Calculated properties

* tetragonal CuGa2LaPt in P4/nmm, tetragonal: DFT (r2SCAN) per-atom electron population of the occupied La(5d) states 2.1, lanthanum 5d band centre (filled states only, Fermi level at zero) -2.57 eV, per-atom electron population of the occupied La(4f) states 0.2, lanthanum 4f band centre (filled states only, Fermi level at zero) -1.88 eV, per-atom electron population of the occupied Pt(5d) states 8.9, platinum 5d band centre (filled states only, Fermi level at zero) -3.57 eV
* monoclinic Cl6CrH2 in C2/c, monoclinic: r2SCAN+U+rVV10 energy separation between the spin-up and spin-down valence band maxima 0.39 eV, absolute difference between majority- and minority-spin CBM energies 2.25 eV